- bare Cu(111) vs. β-Si₃N₄(0001) (6.0 nm⁻² OH, 6.0 nm⁻² NH), initial uptake of (cyclopentadienyl)trimethoxohafnium with no inhibitor, precursor at 10 Pa: transition-state theory on r²SCAN+rVV10 (no better than guessing on published processes) (remark: this method missed its lab check on sticking probabilities; first steps on ideal surfaces, not a film's selectivity; the limits are for a further step that takes 1 s or no time; the slab has a lower form; this approach missed its lab check on selectivity) lower bound on log₁₀(r_Cu(111)/r_Si₃N₄) for hydroxylated Si₃N₄ at 150 °C -1.7, lower bound on log₁₀(r_Cu(111)/r_Si₃N₄) for hydroxylated Si₃N₄ at 250 °C -5.0, lower bound on log₁₀(r_Cu(111)/r_Si₃N₄) for hydroxylated Si₃N₄ at 350 °C -5.5, upper limit of log10(uptake rate on Cu(111) / uptake rate on hydroxylated Si₃N₄) at 150 °C -0.2, upper limit of log10(uptake rate on Cu(111) / uptake rate on hydroxylated Si₃N₄) at 250 °C -1.2, upper limit of log10(uptake rate on Cu(111) / uptake rate on hydroxylated Si₃N₄) at 350 °C -1.3